First-principles data

Crystal	Symmetry	Functional	Result
Na2GeTeS4	I-4	r²SCAN	Ge-site Vzz -0.137 ×10²¹ V/m²; Ge quadrupolar asymmetry parameter ηQ 0.00; Ge quadrupolar coupling magnitude 0.651 MHz; highest-frequency Ge NQR line 0.109 MHz; Te-site Vzz -131 ×10²¹ V/m²; Te quadrupolar asymmetry parameter ηQ 0.00
K2VTe3	P-1	r²SCAN+rVV10	V-site Vzz 4.68 ×10²¹ V/m²; V quadrupolar asymmetry parameter ηQ 0.67; V quadrupolar coupling magnitude 5.89 MHz; highest-frequency V NQR line 1.20 MHz
Ni2Rh2AsP	P4mm	r²SCAN	Ni-site Vzz -1.49 ×10²¹ V/m²; Ni quadrupolar asymmetry parameter ηQ 0.50; Ni quadrupolar coupling magnitude 5.83 MHz; highest-frequency Ni NQR line 3.03 MHz; As-site Vzz -4.31 ×10²¹ V/m²; As quadrupolar asymmetry parameter ηQ 0.00
Hf6PdC4	Cmcm	r²SCAN	Pd-site Vzz -15.0 ×10²¹ V/m²; Pd quadrupolar asymmetry parameter ηQ 0.34; Pd quadrupolar coupling magnitude 240 MHz; highest-frequency Pd NQR line 70.4 MHz
Ta10Ga6C	P-31m	r²SCAN	Ga-site Vzz -6.99 ×10²¹ V/m²; Ga quadrupolar asymmetry parameter ηQ 0.88; Ga quadrupolar coupling magnitude 28.9 MHz; highest-frequency Ga NQR line 16.2 MHz; C-site Vzz -0.13 ×10²¹ V/m²; C quadrupolar asymmetry parameter ηQ 0.00
AgZrSi2O7	C2	r²SCAN	Si-site Vzz 1.21 ×10²¹ V/m²; Si quadrupolar asymmetry parameter ηQ 0.73
Na3Cr2TiSe6	C2/m	r²SCAN	Cr-site Vzz 0.70 ×10²¹ V/m²; Cr quadrupolar asymmetry parameter ηQ 0.09; Cr quadrupolar coupling magnitude 2.54 MHz; highest-frequency Cr NQR line 1.27 MHz; Ti-site Vzz 6.94 ×10²¹ V/m²; Ti quadrupolar asymmetry parameter ηQ 0.08
Mo3Se4	R-3	r²SCAN	Mo-site Vzz 3.21 ×10²¹ V/m²; Mo quadrupolar asymmetry parameter ηQ 0.55; Mo quadrupolar coupling magnitude 1.71 MHz; highest-frequency Mo NQR line 0.486 MHz
niobium oxytrifluoride	Cmcm	r²SCAN+rVV10	Nb-site Vzz -9.47 ×10²¹ V/m²; Nb quadrupolar asymmetry parameter ηQ 0.18; Nb quadrupolar coupling magnitude 73.2 MHz; highest-frequency Nb NQR line 12.2 MHz; O-site Vzz 2.01 ×10²¹ V/m²; O quadrupolar asymmetry parameter ηQ 0.75
Mn5Sb4	I4/m	r²SCAN	Sb-site Vzz -6.85 ×10²¹ V/m²; Sb quadrupolar asymmetry parameter ηQ 0.01; Sb quadrupolar coupling magnitude 90.0 MHz; highest-frequency Sb NQR line 27.0 MHz
pyr-iron(III) fluoride	-	r²SCAN+U	Fe-site Vzz -1.19 ×10²¹ V/m²; Fe quadrupolar asymmetry parameter ηQ 0.10; F-site Vzz 11.2 ×10²¹ V/m²; F quadrupolar asymmetry parameter ηQ 0.22
Tl2TiBr5Cl	I4mm	r²SCAN+rVV10	Cl-site Vzz 5.86 ×10²¹ V/m²; Cl quadrupolar asymmetry parameter ηQ 0.00; Cl quadrupolar coupling magnitude 11.6 MHz; highest-frequency Cl NQR line 5.79 MHz